DFT results

## Co₃TcTh₂ (space group C2/m, #12), compare: mixture
PBEsol against the same mixture relaxed again results
energy in PBEsol above the mixture of its competing phases: 46 meV per atom

## Zr₂HfSe₄ (space group Pnnm, #58), compare: mixture
PBEsol against the same mixture relaxed again results
energy in PBEsol above the mixture of its competing phases: 42 meV per atom

## OsTm₄NdTe₄ (space group Cm, #8), compare: mixture
PBEsol against the same mixture relaxed again results
energy in PBEsol above the mixture of its competing phases: 91 meV per atom

## Mo₂NbN₃ (space group Pmn2₁, #31), compare: mixture
PBEsol against the same mixture relaxed again results
energy in PBEsol above the mixture of its competing phases: 21 meV per atom

## Co8Pd (space group I4/mmm), compare: mixture
PBEsol against the same mixture relaxed again results
energy in PBEsol above the mixture of its competing phases: 47 meV per atom

## Cu8Si (space group Fm-3m), compare: mixture
PBEsol against the same mixture relaxed again results
energy in PBEsol above the mixture of its competing phases: 25 meV per atom

## ordered Ta₀.₅Nb₀.₅Os₄ (space group C2, #5), compare: mixture
PBEsol against the same mixture relaxed again results
energy in PBEsol above the mixture of its competing phases: 4 meV per atom

## MoNb₂Si₂ (space group P4/mbm, #127), compare: mixture
PBEsol against the same mixture results
energy in PBEsol above the mixture of its competing phases: 41 meV per atom

## Co9Al (space group P4/m), compare: mixture
PBEsol against the same mixture relaxed again results
energy in PBEsol above the mixture of its competing phases: 48 meV per atom

## Ba3FeTiN4 (space group C2/c), compare: mixture
PBEsol against the same mixture relaxed again results
energy in PBEsol above the mixture of its competing phases: 3 meV per atom

## AlCo₂V₃TiB₁₂ (space group Imm2, #44), compare: mixture
PBEsol against the same mixture relaxed again results
energy in PBEsol above the mixture of its competing phases: 19 meV per atom

## NaAlC₂O₆ (space group R3̄, #148), compare: mixture
PBEsol against the same mixture relaxed again results
energy in PBEsol above the mixture of its competing phases: -80 meV per atom

## DyFe3Co2 (space group P6/mmm), compare: mixture
PBEsol against the same mixture relaxed again results
energy in PBEsol above the mixture of its competing phases: -46 meV per atom

## Pd₅NiBa₃ (space group P3̄m1, #164), compare: mixture
PBEsol against the same mixture relaxed again results
energy in PBEsol above the mixture of its competing phases: 23 meV per atom